Simulation summary

Q: What does DFT (r2SCAN) give for monoclinic HfLi2RbCsSe4 (space group P2)?
A: The mean nearest-neighbour (NN) distance of cesium for a coordination number of 16 is 4.026 angstrom and the mean nearest-neighbour (NN) distance of rubidium for a coordination number of 16 is 4.009 angstrom.

Q: What does hybrid DFT (HSE06) give for monoclinic Ir3RbCs2S6 (space group Cm)?
A: The mean nearest-neighbour (NN) distance of cesium for a coordination number of 16 is 3.665 angstrom and the mean nearest-neighbour (NN) distance of rubidium for a coordination number of 16 is 3.664 angstrom.